At the r2SCAN level, an N vacancy near the interface of SiO2 on the polar faces of GaN (0.7 Å into the GaN from interface 2, the N face, (000-1), of GaN against SiO2, total charge +1, reaction: among the atoms of the N vacancy + H2, a step that breaks Ga-H and Si-H and forms Ga-H and Si-H) (remark: one path at one site in one model; the products have a lower arrangement; not checked against measurements) shows an energy change of the reaction (products minus reactants) of 0.46 eV. At the HSE06 level, a regular Si-O bond near the interface of HfO₂/SiO₂ on Si(110) (1.0 Å into the amorphous SiO2 from interface 1, the upper (110) face of Si against SiO2, total charge 0, reaction: among the atoms of Si-O + H2O, a step that breaks O-H and forms O-H, O-Hf and Si-O) (remark: one path at one site in one model; an end point may not be fully relaxed; may include a change elsewhere in the stack; not checked against measurements) shows an energy change of the reaction (products minus reactants) of 0.32 eV. According to HSE06, a pristine Si-O bond near the interface of HfO₂/SiO₂ on Si-lattice-strained Si₀.₇₅Ge₀.₂₅(001) (1.7 Å into the amorphous SiO2 from interface 1, the upper (001) face of Si0.75Ge0.25 against SiO2, total charge 0, reaction: among the atoms of Si-O + H2, a step that breaks Hf-H and H-H and forms O-H and Si-H) (remark: one path at one site in one model; not checked against measurements) has an energy change of the reaction (products minus reactants) of 1.94 eV.